Computed values

Q: What does PBE give for an ultrathin sheet of CaO?
A: The mean 2D Young's modulus is 120.7 N/m.

Q: What does PBEsol give for an ultrathin sheet of ordered CdS0.5Se0.5 (remark: doubtful)?
A: The mean 2D Young's modulus is 64.55 N/m.

Q: What does PBEsol give for an ultrathin sheet of PtO2?
A: The mean 2D Young's modulus is 137.8 N/m.

Task: estimate the PET-OMAD-S (machine-learned potential) result for an ultrathin sheet of WO2.
Answer: mean 2D Young's modulus 242.3 N/m

Q: What does PBEsol give for an ultrathin sheet of ordered In0.5Ga0.5Se?
A: The mean 2D Young's modulus is 59.14 N/m.

Task: estimate the SevenNet-0 (machine-learned potential) result for an ultrathin sheet of TiSSe.
Answer: mean 2D Young's modulus 44.70 N/m

Q: What does PBE give for an ultrathin sheet of MoTe2?
A: The mean 2D Young's modulus is 76.67 N/m.

Q: What does PET-MAD-S 1.6 (machine-learned potential) give for an ultrathin sheet of PbBi2Te4?
A: The mean 2D Young's modulus is 52.78 N/m.

Task: estimate the PBE result for an ultrathin sheet of GeSe.
Answer: mean 2D Young's modulus 32.51 N/m

Q: What does rVV10 give for a sheet of MoSe2?
A: The mean 2D Young's modulus is 98.35 N/m.

Task: estimate the r2SCAN result for a sheet of AlOCl.
Answer: mean 2D Young's modulus 168.6 N/m

Task: estimate the PBEsol result for a sheet of InGaO2.
Answer: mean 2D Young's modulus 96.68 N/m

Q: What does r2SCAN give for a sheet of HfTiSe4?
A: The mean 2D Young's modulus is 70.42 N/m.

Q: What does PET-OMat-S (machine-learned potential) give for a sheet of ZrSnSe4?
A: The mean 2D Young's modulus is 45.97 N/m.

Task: estimate the PET-OMat-S (machine-learned potential) result for an ultrathin sheet of GeSb2Te4.
Answer: mean 2D Young's modulus 54.93 N/m

Task: estimate the PBE result for a sheet of PbSiAs2.
Answer: mean 2D Young's modulus 60.13 N/m